Computed values

Crystal & Space group & System & Theory & Remark & Result \\
\hline
ZnO & - & $\mathrm{Va_{O}}$–$\mathrm{Va_{Zn}}$ center, charge +1, spin 1/2, about C1 symmetry, nucleus: O with 4 Zn at 1.95 to 1.98 Å, 3.02 Å from the atom with the most spin & PBEsol on HSE06 geometries & - & ¹⁷O A$_{iso}$ -1.35 MHz; ¹⁷O anisotropic HFCC A$_{aniso}$ (A∥ = A$_{iso}$ + 2A_aniso) -7.00 MHz; eQV_zz/h at the ¹⁷O nucleus -0.52 MHz; Voronoi spin population of the atom 0.041 electrons \\
loss of OH from gas-phase Sc(OH)$_2$⁺ to form Sc(OH)⁺ & - & - & ωB97M-V//ωB97X-D3(BJ) & not checked against measurements; unsure, as CCSD(T) disagrees & ΔE$_{diss}$(0 K) 5.26 eV \\
MnP-type NiSi & Pnma & vacancy-assisted diffusion of substitutional Mn on Ni sites, path: the lowest for long-range travel & PBEsol & a rival form or path lies close; not checked against measurements & lowest eigenvalue of the saddle-point elastic dipole tensor relative to the orientation-averaged ground state (positive for lattice expansion) 0.2 eV; intermediate principal value of the saddle-point elastic dipole tensor relative to the orientation-averaged ground state (positive = expansive) 5.2 eV; maximum eigenvalue of the elastic dipole difference P$_{saddle}$ − ⟨P$_{gs}$⟩, with ⟨ ⟩ the average over orientations (positive = expansive) 7.1 eV \\
an O vacancy near the interface of SiO2 on Si0.5Ge0.5(001) strained to Si & - & 0.9 Å into the Si0.5Ge0.5 from interface 1, total charge 0, reaction: Si-Si + H2 → Si-H + H-Si & r²SCAN & one path at one site in one model; the reactants have a lower arrangement; not checked against measurements & energy barrier from the initial state to the transition state 1.40 eV; reaction energy, ΔE -0.65 eV \\